Calculated properties

With DD-r2SCAN, we obtain for a C substitutional on O (C_O) in baddeleyite-type HfO2 (on the O site with 3 Hf neighbours at a mean 2.08 Å, net spin 0 μB at charge +6 and 1 μB at charge +5) (remark: it has rearranged away from the named sites; one charge is never the lowest (negative U); an unsure charge correction; such values missed their lab check) a ΔE_rel at q = +6, initial geometry q = +5 of 2.27 eV, a S (q = +6, from the q = +5 geometry) of 54, an effective phonon energy ħΩ in charge state +6, along the +6/+5 configuration coordinate of 39 meV, a ΔE_rel at q = +5, initial geometry q = +6 of 1.79 eV, a S (q = +5, from the q = +6 geometry) of 39 and an effective phonon energy ħΩ in charge state +5, along the +6/+5 configuration coordinate of 42 meV.